First-principles data

Within r2SCAN, LaNi6Ge4 (space group P-6m2) is found to have a G of 57 GPa and a Young's modulus E of 152 GPa.